[DFT (PBEsol)] YSc4 [I4/mmm]: unit cell dimension a = 3.296 Å, unit-cell parameter c = 22.98 Å, crystal density = 3.573 g cm⁻³, avg. NN distance r_NN = 3.226 Å